We ran SevenNet-l3i5+D3(BJ) (machine-learned potential) on Ca substituting for Y in YInGa2N4 (I-4) (1 in 4) and found that its ΔE_sub is 1.67 eV.
When Ge substituting for Al in MgAl (R-3m) (1 in 16) is calculated with PBE, the ΔE_sub is -0.16 eV.
We ran PBE on Ga substituting for Si in HfSiO4 (F-43m) (1 in 4) and found that its ΔE_sub is 5.65 eV.
When Mg(Li) in tetragonal Li6CoCl8 (No. 139) (1/12 substitution) is calculated with PBE, the ΔE_sub is 0.10 eV.
When P(S) in rock salt SrS (No. 225) (1/27 substitution) is calculated with LDA (remark: doubtful: it includes the strain energy of another functional's geometry), the ΔE_sub is 4.03 eV.
We ran MACE-MPA-0 (machine-learned potential) on Al(Mg) in akimotoite (MgSiO3) (1/8 substitution) and found that its ΔE_sub is 1.23 eV.
We ran PBEsol on Se substituting for Te in ZnTe (F-43m) (1 in 16) and found that its ΔE_sub is -0.41 eV.
We ran PW91 on In(Ge) (site 4 of 6) in trigonal SnGe6Pb (No. 156) (1/24 substitution) (remark: doubtful: it includes the strain energy of another functional's geometry) and found that its ΔE_sub is 0.07 eV.
We ran LDA on Se(As) (3-fold site) in rhombohedral AlB3P2As2 (No. 160) (1/8 substitution) and found that its ΔE_sub is 1.19 eV.
We ran PET-OMat-S+D3(BJ) (machine-learned potential) on P(Se) (site 1 of 4) in trigonal WMoS2Se2 (No. 156) (1/12 substitution) and found that its ΔE_sub is 0.93 eV.
We ran optB88-vdW on Sb(Sn) in pyrite-type SnO2 (No. 205) (1/8 substitution) (remark: doubtful: it includes the strain energy of another functional's geometry) and found that its ΔE_sub is 1.39 eV.
When Ga(Ti) in orthorhombic TiSi2O6 (No. 21) (1/4 substitution) is calculated with PBE, the ΔE_sub is 6.21 eV.
When Al(Sn) in tetragonal CoSn2 (No. 140) (1/16 substitution) is calculated with r²SCAN, the ΔE_sub is -0.42 eV.
When In(Cd) in rhombohedral CdSiCTe (No. 160) (1/7 substitution) is calculated with PBEsol, the ΔE_sub is -0.69 eV.
When Cl substituting for C in TiNbInC (P-6m2) (1 in 8) is calculated with MACE-MPA-0 (machine-learned potential), the ΔE_sub is 2.52 eV.
We ran MACE-MPA-0 (machine-learned potential) on Sc(Lu) in trigonal LaLuO3 (No. 156) (1/6 substitution) and found that its ΔE_sub is 0.50 eV.
We ran MACE-MPA-0 (machine-learned potential) on Ti(Zr) in C16 Zr2Ni (1/16 substitution) and found that its ΔE_sub is 0.28 eV.
When Hf(Zr) in tetragonal Zr2TiN3 (No. 139) (1/10 substitution) is calculated with SevenNet-0 (machine-learned potential), the ΔE_sub is -0.33 eV.
We ran PBE on Sb(Sn) (8-fold site) in shandite-type Ni3Sn2S2 (1/8 substitution) (remark: doubtful: it includes the strain energy of another functional's geometry) and found that its ΔE_sub is 0.35 eV.
When Tc(Re) in tetragonal ReNCl4 (No. 79) (1/4 substitution) is calculated with rev-vdW-DF2 (remark: doubtful), the ΔE_sub is 0.27 eV.
When Ga(Al) in monoclinic YSc2AlN4 (No. 10) (1/4 substitution) is calculated with PET-OMat-S (machine-learned potential), the ΔE_sub is 1.77 eV.
We ran PBEsol on As(Ge) in rhombohedral GeSi7 (No. 146) (1/4 substitution) and found that its ΔE_sub is 0.10 eV.
We ran PET-OMat-S (machine-learned potential) on Mn(Ti) (site 2 of 3) in orthorhombic Ti3WAl8 (No. 38) (1/9 substitution) and found that its ΔE_sub is 1.10 eV.
When Ge(Si) (10-fold site) in orthorhombic Ta5Si3 (No. 69) (1/12 substitution) is calculated with SevenNet-0 (machine-learned potential), the ΔE_sub is 0.49 eV.